formula  case  method  remark  result
α-cristobalite SiO2(101) with 4.9 single silanols per nm²  band of the bend of OH bonded to Hf and Si (one mode per cell) at the reacting site after the step O-HfCl3* + H2Se → O-HfCl2(SeH)* + HCl (earlier: HfCl4 binds at O-H and loses Cl as HCl), 1.6 nm² cell  rev-vdW-DF2  not checked against measurements; the product may have lower forms  IR intensity per cell with the field normal to the surface 87 km/mol
monoclinic hafnia  O vacancy defect paired with Hf-site Nb (v(O)–Nb(Hf)), charge -2, spin 1/2, on the O site with 4 Hf at a mean 2.20 Å, about C1 symmetry, nucleus: Hf with 6 O at 2.07 to 2.26 Å, 3.14 Å from the atom with the most spin  PBEsol on HSE06 geometries  -  site spin magnetisation (Voronoi-cell integration) 0.033 electrons